MACE-MPA-0 (machine-learned potential) gives Al substituting for Si (next to 4 Hf, 4 Nb and 1 Zr) in HfZrNb2Si2 (space group I4mm) (1 in 10) a ΔE_sub of 1.2 eV.